AlMe3 adsorbed on α-cristobalite SiO2(101) with 4.9 OCH3 per nm², non-dissociative adsorption, θ = 0.61 nm⁻² / RPBE-D3//r2SCAN+rVV10 (remark: not checked against measurements; at best metastable, as a reacted form is lower in r2SCAN+rVV10) / adsorption energy relative to ½ Al2Me6: -0.37 eV
one H2S molecule on free-standing graphene with a six-atom hole (one ring) whose 6 rim atoms each carry one H / HSE06-D3(BJ) on r2SCAN+rVV10 geometries (remark: r2SCAN+rVV10 missed its lab check on the few such cases measured) / E_ad at the equilibrium physisorption distance (negative means bound): -0.330 eV
AlMe3 adsorbed on GaN(10-10), with one F on each top Ga and one H on each top N, non-dissociative adsorption, θ = 1.01 nm⁻² / rev-vdW-DF2//r2SCAN+rVV10 (remark: not checked against measurements; at best metastable, as a reacted form is lower in r2SCAN+rVV10) / adsorption energy relative to ½ Al2Me6: -0.45 eV
complex of one HCl molecule with a free-standing hexagonal BN monolayer whose pore (one missing six-atom ring) is lined by 6 H atoms, one per rim atom / rev-vdW-DF2 on r2SCAN+rVV10 geometries (remark: r2SCAN+rVV10 missed its lab check on the few such cases measured) / E_ad at the equilibrium physisorption distance (negative means bound): -0.251 eV
AlMe3 adsorbed on amorphous Al2O3 with 7.2 OH per nm², non-dissociative adsorption, θ = 0.90 nm⁻² / rev-vdW-DF2//r2SCAN+rVV10 (remark: not checked against measurements; one small patch, and a learned potential made the glass; the surface is metastable, as it has a lower form; at best metastable, as a reacted form is lower in r2SCAN+rVV10; a bond of the surface opens) / adsorption energy relative to ½ Al2Me6: -1.16 eV